{"compound": "monoclinic ZrO2", "space_group": "P21/c", "system": "As on O's site, charge +2, spin 1/2, on the O site with 3 Zr at a mean 2.09 Å, about C1 symmetry, nucleus: Zr with 6 O at 2.03 to 2.34 Å and 1 As at 2.86 Å, 2.86 Å from the atom with the most spin", "method": "r²SCAN on HSE06 geometries", "remark": "this charge is never the stable one; the isotropic part is numerically unsure by about 3 MHz; the isotropic part lacks core polarization; in a test radical the isotropic part was over 25% off the all-electron value", "isotropic hyperfine parameter a for zirconium-91 [MHz]": -37.5}